V_C near the 4H-SiC/SiO2 interface, SiO2 on both polar faces, SiO2 on silicon-face (0001) 4H-SiC, site in the SiC 3.8 Å away from interface 1, with 4 nearest-neighbour Si by HSE06 (remark: one site in one model; this method missed its lab check) → (+1/0) charge transition level above the a-SiO2 VBM 3.72 eV, E_CBM(a-SiO2) − ε(+1/0) 3.76 eV, ε(0/-1) − E_VBM, 4H-SiC 2.58 eV, E_C − E(0/-1) for 4H-SiC 0.55 eV, (0/-1) charge transition level above the a-SiO2 VBM 4.71 eV, E_CBM(a-SiO2) − ε(0/-1) 2.76 eV
amorphous Ga2O3, Ga atom (neighbours O at 1.84, 1.89, 1.95, 1.97 and 2.20 Å; nearest metal Ga at 2.74 Å; 4.44 Å from the defect) at an O vacancy (charge +1; the missing O was bonded to 3 Ga; nearest metals Ga at 1.7 Å, Ga at 1.9 Å, Ga at 2.1 Å, Ga at 3.0 Å and Ga at 3.5 Å) by r2SCAN (remark: not checked against measurements; a learned potential made the glass; this method's Ga and In couplings were 30 to 70% too small in two measured radicals; the isotropic part lacks core polarization; this form is never the stable one in HSE06) → ⁶⁹Ga isotropic hyperfine coupling constant 74.3 MHz, smallest-magnitude principal component of the ⁶⁹Ga HFC tensor 70.8 MHz, intermediate-magnitude principal value of the ⁶⁹Ga hyperfine tensor 71.1 MHz, ⁶⁹Ga hyperfine coupling A_zz (largest-magnitude principal value) 81.0 MHz
α-cristobalite SiO2(101) surface with 4.9 single silanol groups per nm², Sn atom (bonded to 4 Cl, and to O of the surface) of intact adsorbed SnCl4, coverage 0.61 × 10¹⁴ cm⁻² by HSE06 ΔSCF on r²SCAN+rVV10 geometries (remark: not checked against measurements) → Sn 3d5/2 chemical shift referenced to the tin atom bonded to 4 Cl in the free SnCl4 molecule -1.03 eV
clean amorphous HfO2, MoOCl4 adsorbed, lateral cell area: 1.19 nm² by HSE06-D3(BJ)//r²SCAN+rVV10 (remark: not checked against measurements; one patch of a glass that a learned potential made; the adsorbed molecule has a nearly broken bond) → adsorption energy for molecular (undissociated) adsorption, negative if favorable -3.02 eV
reaction H3PO4 + Ti(OH)3(NH2) → NH3 + Ti(OH)3(OP(O)(OH)2) in water, 1 M undissociated species in pure water, implicit solvent only by r²SCAN-D4/SMD//B3LYP-D4 (remark: checked against only a few measurements) → Gibbs free energy change for the reaction at 25 °C -29.9 kJ/mol
t-ZrO2, Zr-site Ru (Ru_Zr) by DD-RSH-CAM (remark: a further charge may be stable) → highest stable defect charge state 4 e, lowest thermodynamically stable charge state -4 e
clean Mo(110), reaction Mo(NtBu)2(NMe2)2 → Mo(NtBu)(NMe2)2* + NtBu* (Mo(NtBu)2(NMe2)2 = bis(tert-butylimido)bis(dimethylamido)molybdenum) at a full inhibitor layer of butanal (bound by butanal → C4H7O* + ½ H2; 5.9 per nm²), less one molecule per cell,, in-plane cell area 1.54 nm², pressure of the gas 10 Pa by transition-state theory on r²SCAN+rVV10 (remark: not checked against measurements; a structure isn't fully relaxed; a surface atom is drawn up, over an unknown barrier; from a constrained structure, not a true saddle; its electronic state is in doubt; the final products' energy is unknown; with estimated vibrations) → log10 of the site-normalized net reaction rate in s⁻¹ at 150 °C, with competing channels neglected -75.5, log10 of the site-normalized net reaction rate in s⁻¹ at 250 °C, with competing channels neglected -62.3, log10 of the site-normalized net reaction rate in s⁻¹ at 350 °C, with competing channels neglected -53.3
a-Si3N4 with 4.3 NH2 sites and 4.3 NH sites per nm² of surface, F atom (in HF, which has no bond to the surface; bonded to H; accepting an H bond from N, donating an H bond to F) of reacted NF3 (split into N2 (with N from the slab, with no bond to the surface), 2 × F (on Si) and HF (with H from the slab, with no bond to the surface)), coverage 0.86 × 10¹⁴ cm⁻² by HSE06 ΔSCF on r²SCAN+rVV10 geometries (remark: its lab check passed, but had no case like this; one small patch, and a learned potential made the glass; the surface is metastable, as it has a lower form; other products may be lower) → binding energy E_b of the fluorine 1s level with respect to the vacuum level of the surface without adsorbates (calibrated to one measured line) 690.23 eV
amorphous In-Ga-Zn oxide (In:Ga:Zn = 1:3:2), In atom (bonded to 4 O and 1 H; to 5 O without the defect; 1.99 Å from the defect) at an O vacancy holding one H (charge +1; as H on metal; the missing O was bonded to 2 In, 1 Ga and 1 Zn; nearest metals In at 2.1 Å, In at 2.2 Å, Ga at 2.2 Å, Zn at 2.6 Å and Zn at 3.6 Å) by r2SCAN (remark: such values missed their lab check, which had only other elements; a learned potential made the glass) → ¹¹⁵In C_Q -132 MHz, asymmetry parameter of the nuclear quadrupole interaction 0.63
breakup of surface-bound SiHBr into surface-bound SiBr and H fragments on (021)-oriented, Si-terminated C49 TiSi2 (crystal axes chosen so that a < c < b) by r²SCAN+rVV10//rev-vdW-DF2 (remark: the same calculation in rev-vdW-DF2 missed its lab check) → activation energy from the adsorbed reactant 0.36 eV
rhombohedral AlF3, Cl at an interstitial site (Cl_i) by HSE06 (remark: a lower state may be missing; the guest may have taken a host atom's site; this method missed its lab check) → lowest thermodynamically stable charge state -1 e
zinc-blende InP, In-site Gd (Gd_In), neutral, defect concentration 1 × 10²⁰ cm⁻³ by PBEsol (partly with r²SCAN force constants) + T-matrix and Boltzmann transport (remark: the same calculation in r2SCAN missed its lab check) → phonon thermal conductivity degradation (T = 300 K) 62 %, additional thermal resistivity at 300 K 32 m K/kW
hydrogenated amorphous silicon carbonitride (SiCN:H) with 39% H (modelled as Si36N22C28H54), reaction Si-H + CH3OH → Si-OCH3 + H2 of one molecule with one Si-H bond, at one 1.49 Å bond picked as typical, with the attacked Si bonded to 1 H, 2 N and 1 C, and the leaving H to 1 Si by r²SCAN+rVV10 (remark: this method missed its lab check on reaction energies; the glass is a bond-switching model) → net reaction energy (zero at infinitely separated molecule and glass, byproduct evolved as free gas, exothermic negative) -1.03 eV
the gas-phase reaction TeH(CF3) → Te + CHF3 by ωB97M(2)//PBE0-D3(BJ) (remark: not checked against measurements; spin-orbit coupling is treated only roughly) → ΔH_rxn at 298 K 47.2 kJ/mol
bimolecular oxidative-addition reaction between IrCl(CO)3(g) and SiH4(g) producing IrH(SiH3)Cl(CO)3(g) by ωB97X-D3(BJ) → interatomic distance of the former Si–H bond in the product 2.64 Å, product Mayer bond order for the broken silicon–hydrogen bond 0.10, length of the newly formed Ir–Si bond in the product 2.41 Å, Mayer bond index for the Ir-Si bond formed in the product 0.74, length of the newly formed Ir–H bond in the product 1.61 Å, Mayer bond index for the Ir-H bond formed in the product 0.77
a free-standing (01-11) film of 6 cation layers cut from hexagonal (P-3m1) La2O3, indexed on a 3.9 × 3.9 × 6.1 Å cell, 2×1 cell, with 5 HF taken up on each face per 55 Å² cell by r²SCAN+rVV10 (remark: not checked against measurements; sensitive to the arrangement of H; the k-mesh can miss a band edge) → mean IE of the two faces 6.01 eV, χ (mean of both faces) 1.72 eV, calculated band gap (counting any surface states) 4.29 eV
Cu(111) slab with an adatom, reaction Cu(Me2amd)2* → Cu(Me2amd)2(g) (Me2amd = N,N'-dimethylacetamidinate) at the added Cu atom (originally bonded to 3 Cu), lateral cell area of 1.37 nm² by RPBE//r²SCAN+rVV10 (remark: not checked against measurements) → energy change on desorption of the etch product 0.54 eV
sphalerite-type AlN with 18.8% Zn occupancy of the cation sites and a compensating vacancy fraction of 6.25% on the N sites, σ = 0, single SQS configuration, Al39Zn9N45 by r²SCAN+rVV10 → effective coordination number of aluminum 3.8, average first-shell bond length of Al 1.881 Å, effective coordination number of zinc 3.3, average first-shell bond length of Zn 1.964 Å, effective coordination number of nitrogen 3.9, average first-shell bond length of N 1.892 Å
amorphous In-Ga-Zn-O (In:Ga:Zn = 2:1:1), O atom (bonded to 2 In and 1 Ga; 3.99 Å from the defect) at an O vacancy (charge +2; the missing O was bonded to 4 In; nearest metals In at 2.1 Å, In at 2.2 Å, In at 2.6 Å, In at 2.9 Å and In at 3.5 Å) by HSE06 on r²SCAN geometries (remark: such values missed their lab check; a learned potential made the glass) → ¹⁷O NMR quadrupolar coupling parameter C_Q 3.67 MHz
amorphous InGaZnO4, O atom (bonded to 3 In and 1 Zn; 2.89 Å from the defect) at interstitial H (charge +1; as a hydroxyl; nearest metals Zn at 2.3 Å, In at 2.5 Å, In at 2.6 Å, Ga at 2.8 Å and Zn at 3.0 Å) by HSE06 on r²SCAN geometries (remark: such values missed their lab check; a learned potential made the glass) → ¹⁷O NMR quadrupolar coupling parameter C_Q -1.81 MHz
gas-phase reaction [Li(OiPr)]2 → 2 Li(OiPr) by CCSD(T)//PBE0-D3(BJ) (remark: not checked against measurements) → ΔH_diss at 298 K 240.6 kJ/mol
CH3CH2CHCH2 adsorbed on the Ru(10-15) surface by rev-vdW-DF2 (remark: this method missed its lab check on binding energies) → adsorption Gibbs free energy ΔG_ads(T, p) at T = 200 °C and p = 10 Pa, harmonic approximation -0.69 eV, adsorption Gibbs free energy ΔG_ads(T, p) at T = 300 °C and p = 10 Pa, harmonic approximation -0.42 eV, adsorption Gibbs free energy ΔG_ads(T, p) at T = 400 °C and p = 10 Pa, harmonic approximation -0.14 eV
the gas-phase ion-pair formation e⁻ + InCl2(NH3) → InCl(NH3)⁺ + Cl⁻ + e⁻ by B2GP-PLYP-D3(BJ)//ωB97X-D3(BJ) (remark: not checked against measurements) → thermodynamic energy threshold E_thr at 0 K 6.87 eV
an adlayer of dmap on Al-terminated θ-CuAl2(001), 1.83 nm² cell, dmap: 1-dimethylamino-2-propoxide by RPBE//rev-vdW-DF2 (remark: not checked against measurements; lies above a mixture of thinner and denser layers in rev-vdW-DF2) → average formation energy ΔE_form per adsorbed species at 3.3 adsorbates/nm², with gaseous CH4, H2O, NH3 and H2 as references 5.47 eV